DFT results

compound  symmetry  system  functional  surface energy [J/m^2]
(0001) Ta3Te4 surface  P6_3/m  d_slab = 8.9 Å  r²SCAN  0.9